amorphous InGaZnO4, O atom (bonded to 1 In and 2 Ga; 3.07 Å from the defect) at an O vacancy (charge +2; the missing O was bonded to 3 In and 1 Ga; nearest metals In at 2.1 Å, Ga at 2.3 Å, In at 2.5 Å, In at 3.0 Å and Ga at 3.3 Å) by DFT-r2SCAN (remark: such values missed their lab check; a learned potential made the glass; includes a lasting rearrangement of the glass) => ¹⁷O quadrupolar coupling constant C_Q 5.07 MHz, ηQ 0.79